Simulation summary

Compound; Symmetry; Case; Method; Remark; Result
amorphous InGaZnO₄ cooled from the melt at 3 K/ps; -; Zn atom (bonded to 5 O at 1.92 to 2.38 Å), pristine, quenched model 3; DFT-r2SCAN; "such values missed their lab check; a learned potential made the glass"; "⁶⁷Zn quadrupolar coupling constant C_Q -22.0 MHz; ηQ 0.63"
tetragonal MoSi₂ (molybdenum disilicide); I4/mmm, #139; zinc substituting for silicon; DFT-r2SCAN; not checked against measurements; "relative formation energy of Zn (most stable site = 0) under extreme Mo-rich conditions, at which a native defect forms at no energy cost 0.00 eV; relative formation energy of Zn (most stable site = 0) under extreme Si-rich conditions, at which a native defect forms at no energy cost 2.03 eV; E_f − E_f,min for Zn sites at mid-range chemical potentials 0.00 eV"
amorphous In-Zn mixed oxide with a molar In-to-Zn ratio of 1:2; -; "In atom (neighbours O at 2.03, 2.13, 2.17, 2.22 and 2.35 Å; nearest metal Zn at 2.85 Å; 4.92 Å from the defect) at an O vacancy (charge +1; the missing O was bonded to 2 In and 2 Zn; nearest metals In at 2.0 Å, Zn at 2.1 Å, In at 2.2 Å, Zn at 2.9 Å and Zn at 3.5 Å)"; LAK on r2SCAN geometries; "a learned potential made the glass; it may ionize in a larger cell; this form is never the stable one in HSE06"; "s-like net spin within the atom's PAW radius 0.003 electrons; spin-up minus spin-down p occupancy of the atom's PAW sphere 0.001 electrons; net spin of d character in the atom's projector augmented-wave sphere 0.001 electrons"
single gallium solute atom on a substitutional site 3.6 Å below the (100) surface of copper; -; -; RPBE on rescaled rev-vdW-DF2 geometries; the same calculation in rev-vdW-DF2 missed its lab check on pure metals; "formation energy of substitutional Ga at the Cu site relative to GaH₃(g) − 3/2 H₂(g) and Cu(s) -1.52 eV; segregation energy ΔE_seg referenced to a like site 5.4 Å beneath the surface (negative values favour this site) 0.01 eV"
gas-phase dissociation Ru(allyl)Cl(CO)2 → RuCl(CO)2 + allyl; -; -; B2GP-PLYP-D3(BJ)//ωB97X-D3(BJ); not checked against measurements; BDE at 0 K 2.52 eV
amorphous Al₂O₃ with a surface OH density of 7.2 nm⁻²; -; "O atom (in a molecule with no bond to the surface; bonded to Ru; one of 4 alike) of intact adsorbed RuO4, coverage 0.90 × 10¹⁴ cm⁻²"; r2SCAN on r2SCAN+rVV10 geometries; "one small patch, and a learned potential made the glass; the surface is metastable, as it has a lower form; less sure, as electrons probably drifted into a level that the hole pulls down; a charge-transfer final state, so the main line may lie higher"; "net Bader charge of the core-ionized oxygen atom, core-hole charge included -0.42 e; core-hole-induced increase in the adsorbate's Bader electron count (overestimates CT) 0.52"
α-gallium oxide; -; phosphorus substituting for oxygen, defect charge -1, concentration 1e20 cm⁻³, carrier-phonon scattering not included; HSE06 (partly with r2SCAN force constants) + T-matrix and Boltzmann transport; "the same calculation in r2SCAN missed its lab check on dopants that give free carriers; the defect's scattering is probably a little low"; "300 K lattice thermal conductivity k⊥c 11.0 W/mK; lattice thermal conductivity along the c axis at 300 K 12.2 W/mK"
hydroxylated (101) face of α-cristobalite (SiO₂) bearing 4.9 Q³ silanols per nm²; -; "etch step (*O)3ZrF + HF(g) + H2O(g) → (*O)2ZrF2···*OH + H2O(g) (HF adding across the Zr-O back bond, with H2O as the proton's relay; Zr in place of the reacting Si atom), 1.63 nm² surface cell"; rev-vdW-DF2//r2SCAN+rVV10; "r2SCAN+rVV10 missed its lab check on barriers; a better way to the gas may need less; a lower path may exist; no saddle was found"; overall barrier height (greatest energy of any state above any preceding one, desorption steps included) 0.80 eV